compound  space group  method  formation energy [eV per atom]
Li₄Ca(O₂)₃  P6̄c2, #188  r2SCAN+rVV10  -1.6